1. Ga2AlBN4 (P3m1), at 6 GPa: MACE-MPA-0 (machine-learned potential) V/N 10 Å3/atom
2. SnZnO2 (P4mm): PBE+D3 V/N 17 Å3/atom
3. Bi3SbS6 (#160): SevenNet-0+D3(BJ) (machine-learned potential) V/N 25 Å3/atom
4. GaSc4N5 (#166): PET-OMat-S (machine-learned potential) V/N 11 Å3/atom
5. Sr2TiPbO6 (#123): DFT (PBEsol) V/N 13 Å3/atom
6. Ga5AsSb4 (#123): PET-OMAD-S (machine-learned potential) V/N 22 Å3/atom
7. W4CS (#119): PET-MAD-S 1.6 (machine-learned potential) V/N 14 Å3/atom
8. Mg2Zn5O7 (#160): MACE-MPA-0 (machine-learned potential) V/N 12 Å3/atom
9. In2Cu (#164): PET-OMat-S (machine-learned potential) V/N 21 Å3/atom
10. Ta2TiC3 (P-3m1), +1.5% uniaxial strain along [0001]: PET-OMAD-S (machine-learned potential) V/N 11 Å3/atom
11. W5Mo3 (#3), at 4 GPa: AM05 V/N 15 Å3/atom
12. Ta2S5 (#65), at 1.5 GPa: DFT (PBEsol) V/N 23 Å3/atom